DFT results

* orthorhombic SnSiGe2 (Pmn2_1), (100) surface, H-passivated thin film, t = 10.3 Å: GGA-PBE electron affinity χ 3.6 eV
* diamond-cubic Ge (Fd-3m): SCAN theoretical HOMO-LUMO gap 0.152 eV
* monoclinic CuTe2Cl (P2_1/c), 2D sheet, 2 ML: DFT-LDA theoretical energy band gap 0.6 eV [lab value: bulk CuTe2Cl (P21/c): optical gap 1.2 eV (single crystal, 298 K, spectral reflectance)]
* monoclinic Ni3Sn4 (C2/m): GGA-PBEsol density of states within about 0.2 eV of the Fermi energy 0.406 states/eV per atom
* face-centered cubic palladium, (110) surface, t_film = 5.5 Å: LDA (VWN) (remark: doubtful: the average over energy may be far from the value at the Fermi level itself, and can even change the other way) density of states within about 0.2 eV of the Fermi energy 2.285 states/eV per atom
* rhombohedral CoFe (R-3m): GGA-PBE cell parameter a 2.532 Å, cell parameter along the c axis 12.26 Å, calculated density 8.398 g/cm3, average nearest-neighbor distance ⟨dNN⟩ 2.512 Å, shortest interatomic distance 2.512 Å [lab value: CoFe (wairauite, Pm-3m): density 8.23 g/cm³ (calculated from X-ray cell)]
* orthorhombic InAl2P2As (Imm2), neutral As on the In site, 30-atom supercell, elemental reference states: GGA-PBE (remark: doubtful: it includes the strain energy of another functional's geometry) defect formation enthalpy ΔHf 1.5 eV
* tetragonal HgInAlTe4 (I-4), neutral Te on the In site, calculated in a cell of 35 atoms: GGA-PBEsol avg. 1NN radial relaxation around the defect (+ outward, − inward) 0.204 Å, maximum host-atom displacement 0.300 Å
* PbSnPCl (R3m): r2SCAN+rVV10 density of states within about 0.4 eV of the Fermi energy 0.067 states/eV per atom
* orthorhombic Ta3CN2 (Amm2), (010) surface, t_film = 9.2 Å: PET-OMat-S (machine-learned potential) specific surface energy 2.8 J/m²
* CsSb2S4 (P-1): GGA-PBE atomic volume 32 Å³/atom
* tetragonal TiTaRuCo (P4mm): GGA-PBE atomic volume 15 Å³/atom